## Te(iPr)2 adsorbed on bare Cu(111), molecular adsorption, coverage 0.67 nm⁻²
rev-vdW-DF2 results
shortest bond from adsorbate Te to surface Cu: 2.59 Å